DFT results

Task: estimate the r²SCAN+rVV10 on r²SCAN geometries result for one impact of a neutral 50 eV Ar atom on Br-Si(100)(2×1) with one Si-Br bond on each dimer atom (incident along the normal, aimed at a point 0.1 Å from the highest Si atom, on a line that passes 0.77 Å from Br 2.1 Å above the top and 0.10 Å from Si at the top, slab at 0 K) (remark: not checked against measurements; not converged with the k-mesh; one trajectory, not a mean).
Answer: lasting energy change (of the relaxed slab and whatever left it, at rest, over the untouched slab and the free projectile) 13.68 eV

Q: What does r2SCAN meta-GGA give for one impact of a neutral 25 eV Cl atom on monolayer MoS<sub>2</sub> (incident along the normal, on a line that passes 1.44 Å from S at the top and 1.89 Å from S at the top, slab at 0 K) (remark: not checked against measurements; a longer run might end differently; one trajectory, not a mean)?
A: The lasting energy change (of the relaxed slab holding the Cl and whatever left it, at rest, over the untouched slab and the free projectile) is -0.70 eV.

Task: estimate the PBEsol on r²SCAN geometries result for one impact of a neutral 50 eV Ar atom on copper (111) after deposition of 9.1 Cl per nm² onto the bare surface (incident along the normal, aimed at a point 0.1 Å from the highest atom, which is Cl, on a line that passes 0.11 Å from Cl 1.6 Å above the top and 1.10 Å from Cu 0.4 Å below the top, slab at 0 K) (remark: not checked against measurements; the adsorbed layer starts crowded, so much of this may come from its strain's release; collision chains can meet their periodic images in this cell; a longer run might end differently; one trajectory, not a mean).
Answer: lasting energy change (of the relaxed slab and whatever left it, at rest, over the untouched slab and the free projectile) 0.83 eV